DFT results

[BKS (force field)] SiO2 in P6222, pressurized to 4 GPa: ΔH relative to P63/mmc = -148.7 meV atom⁻¹